Simulation summary

Q: What does r²SCAN+rVV10 give for Cu<sub>Zn</sub> in MgHg<sub>2</sub>Zn<sub>2</sub>Se<sub>5</sub> (space group I-4m2) (1 in every 10 substituted) (remark: doubtful: it includes the strain energy of another functional's geometry)?
A: The energy of substitution is 1.70 eV.

Task: estimate the DFT-HSE06 result for a germanium atom occupying an indium lattice site (Ge_In) in ordered In0.25Ga0.25Al0.5N (space group P-42c, #112) (site fraction 1/4).
Answer: calculated largest energy gap near the Fermi level 3.151 eV and calculated HOMO-LUMO energy gap ΔE<sub>HL</sub> 0.000 eV

Q: What does HSE06+D3 give for a 2D sheet of NaCN<sub>4</sub>H<sub>3</sub>O (space group Pmma) (2L)?
A: The calculated energy gap is 6.10 eV.

Q: What does DFT-PBEsol give for neutral Va<sub>Sn</sub> (site 1 of 3) in Sn<sub>5</sub>HgSe<sub>6</sub> (space group C2/m) (36-site supercell)?
A: The D(E) averaged from about 0.4 eV below to about 0.4 eV above E<sub>F</sub> is 0.347 states/eV per atom.

Task: estimate the r²SCAN-L result for the (110) face of WNi<sub>3</sub>Zn<sub>2</sub> (space group P4/mmm) (7.5 Å thick film).
Answer: D(E) averaged from about 0.2 eV below to about 0.2 eV above E<sub>F</sub> 0.682 states/eV per atom

Task: estimate the PET-OMat-S (machine-learned potential) result for Ta<sub>5</sub>NbTe<sub>8</sub> (space group Pm).
Answer: polycrystalline transverse sound velocity 1.896 km s⁻¹ and Debye characteristic temperature from elastic data 211.0 K

Q: What does DFT-r2SCAN give for Sc<sub>2</sub>Mn<sub>2</sub>SiGe (space group Pmn2<sub>1</sub>) (remark: not the ground state)?
A: The formation energy per atom is -0.67 eV per atom.

Task: estimate the r²SCAN+D3(BJ) result for the (101) face of YB<sub>2</sub>C<sub>2</sub> (space group I4/mcm) (10.6 Å thick film).
Answer: surface formation energy 2.01 J/m2

Task: estimate the DFT-HSE06 result for the (110) face of Ca<sub>5</sub>Pd<sub>4</sub>Ag (space group P4/mmm) (5.0 Å thick film) (remark: doubtful).
Answer: workfunction 2.75 eV

Task: estimate the HSEsol result for the (100) face of BaMgBiH (space group P4/nmm) (9.4 Å thick film).
Answer: VBM depth below vacuum 3.63 eV

Task: estimate the DFT-r2SCAN result for SrAsH (space group P2<sub>1</sub>/m).
Answer: formation energy per atom -0.88 eV per atom

Task: estimate the DFT-r2SCAN result for In<sub>6</sub>GaN<sub>7</sub> (space group Imm2).
Answer: lattice parameter a 3.477 Å, unit-cell edge length b 24.45 Å and unit-cell parameter c 4.923 Å

Task: estimate the TASK result for the (110) surface of La2YNi (space group Pnma) (8.6 Å film).
Answer: workfunction 2.42 eV

Q: What does PET-OMAD-S (machine-learned potential) give for Ti<sub>10</sub>PdPt (space group C2/m)?
A: The Debye characteristic temperature from elastic data is 248.9 K.

Task: estimate the DFT-PBEsol result for Ca3SiO4Br2 (space group P-1).
Answer: calculated lowest direct band-gap energy E<sub>dir</sub> 4.370 eV

Q: What does SevenNet-l3i5 (machine-learned potential) give for La<sub>3</sub>CrAl<sub>3</sub>Ge<sub>2</sub> (space group P-62m)?
A: The formation energy per atom is -0.56 eV per atom.